Crystal; Symmetry; System; Functional; Result
Ba4C4F2MgN8; P21/c; F diffusion via vacancies, ion charge: -1, path: the easiest; r²SCAN on a learned potential's paths; migration barrier Em 1.95 eV
barium hypomanganate; R-3m; (01-12) facet, O termination above Ba; r²SCAN+U; "occupied surface-state energy relative to the VBM 0.40 eV; energy of the lowest unoccupied surface state below the CBM 0.15 eV; direction-averaged surface stress (tensile positive) 1.0 N/m"
AuLa2; Pnma; (101) facet, Au termination above La; r²SCAN; workfunction 2.85 eV
RbBa4Sb3O; I4/mcm; (101) surface, ending in half a plane of RbBa2 over Sb, from the bulk band edges; r²SCAN+rVV10; conduction band minimum below the vacuum level 1.58 eV